compound & symmetry & system & method & energy of formation [eV] \\
\hline
Ag1 Cd1 Mg1 Se4 Tl1 & I$\bar{4}$ & neutral vacancy on the Tl sublattice, thallium chemical potential at its upper limit & r²SCAN & 3.69 \\
Ca2 O6 Pb1 Zr1 & P$\bar{1}$ & neutral vacancy on the O sublattice, oxygen chemical potential at its upper limit & r²SCAN & 2.47 \\
Bi2 Se1 Sr4 & I$\bar{4}$2d & neutral vacancy on the Se sublattice, selenium chemical potential at its upper limit & r²SCAN & 4.79 \\
La1 Mo2 O8 Tl1 & I$\bar{4}$ & neutral vacancy on the Tl sublattice, thallium chemical potential at its upper limit & r²SCAN & 2.28 \\
Al1 Ir2 Zn2 & I4/mmm & neutral vacancy on the Zn sublattice, zinc chemical potential at its upper limit & r²SCAN & 1.40 \\
Ag1 As2 Ca4 Li1 Se2 & Pmmn & neutral vacancy on the Se sublattice, selenium chemical potential at its upper limit & HSE06 & 4.76 \\
Ba7 O24 Ta8 & P$\bar{3}$m1 & neutral vacancy on the O sublattice, oxygen chemical potential at its upper limit & r²SCAN & 6.02 \\
LaVO3 & Pnma & neutral O vacancy, O-rich & r²SCAN & 5.99 \\
Ba3 Ga1 N3 & Cmcm & neutral vacancy on the N sublattice, nitrogen chemical potential at its upper limit & r²SCAN & 0.87 \\
As3 Hf1 O16 Sc3 Si1 & P$\bar{4}$m2 & neutral vacancy on the O sublattice, oxygen chemical potential at its upper limit & r²SCAN & 2.51 \\
Mg1 Ni1 O6 Y2 & P2$_1$/c & neutral vacancy on the O sublattice, oxygen chemical potential at its upper limit & r²SCAN & 3.34 \\
Ag1 Ga2 Zr7 & P4/mmm & neutral vacancy on the Ga sublattice, gallium chemical potential at its upper limit & PBEsol & 3.62 \\
In3SbS2 & Pmn21 & neutral S vacancy, S-rich & r2SCAN+rVV10 & 1.56 \\
C19 Hf26 Mo4 N13 Nb2 & P4/mmm & neutral vacancy on the N sublattice, nitrogen chemical potential at its upper limit & r²SCAN & 0.43 \\
Hf1 N3 Zn1 Zr1 & R3m & neutral vacancy on the Zn sublattice, zinc chemical potential at its upper limit & r²SCAN & 1.26 \\
Ge1 Sr4 Te2 & Pbam & neutral vacancy on the Te sublattice, tellurium chemical potential at its upper limit & r2SCAN+rVV10 & 4.58 \\
Be1 Pd1 Se2 & P4$_2$/mmc & neutral vacancy on the Se sublattice, selenium chemical potential at its upper limit & r²SCAN & 3.13 \\
Ge1 O5 Y2 & C2/c & neutral vacancy on the O sublattice, oxygen chemical potential at its upper limit & r²SCAN & 4.14 \\
Be2 Cu1 Ga1 Se4 & I$\bar{4}$ & neutral vacancy on the Ga sublattice, gallium chemical potential at its upper limit & r²SCAN & 3.55 \\
As4 Hf1 O20 Sc4 Si1 & Imma & neutral vacancy on the O sublattice, oxygen chemical potential at its upper limit & r²SCAN & 2.50 \\
B2 K1 Na1 O10 Te2 & Pna2$_1$ & neutral vacancy on the O sublattice, oxygen chemical potential at its upper limit & r²SCAN & 2.01 \\
Bi1 Li1 Na2 O4 & P2/c & neutral vacancy on the O sublattice, oxygen chemical potential at its upper limit & r2SCAN+rVV10 & 1.89 \\
Bi1 La1 Se4 Sr4 & I4/m & neutral vacancy on the Se sublattice, selenium chemical potential at its upper limit & r²SCAN & 5.14 \\
Ca7LaW7SbO32 & P-4 & neutral O vacancy, O-rich & r²SCAN & 2.62 \\
Al1 Pd2 Sr2 & Fdd2 & neutral vacancy on the Pd sublattice, palladium chemical potential at its upper limit & r²SCAN & 1.86 \\
YSc2O4 & Cmcm & neutral O vacancy, O-rich & r²SCAN & 6.60 \\
Hf4 In4 Nb2 Pt6 Sb1 Sn1 & C2 & neutral vacancy on the In sublattice, indium chemical potential at its upper limit & r²SCAN & 3.24 \\
Ga3 O8 Zn3 & R$\bar{3}$m & neutral vacancy on the O sublattice, oxygen chemical potential at its upper limit & r²SCAN & 0.70 \\
Na16 O32 Te1 W7 & P$\bar{4}$3m & neutral vacancy on the O sublattice, oxygen chemical potential at its upper limit & r²SCAN & 1.49 \\
LiVO3 & C2/c & neutral O vacancy, O-rich & r2SCAN+U & 3.81 \\
La1 Sb1 Se2 Sr4 Te2 & R3m & neutral vacancy on the Se sublattice, selenium chemical potential at its upper limit & r2SCAN+rVV10 & 5.21 \\
Bi1 K1 Pb2 Se4 & R$\bar{3}$m & neutral vacancy on the Pb sublattice, lead chemical potential at its upper limit & r²SCAN & 3.04 \\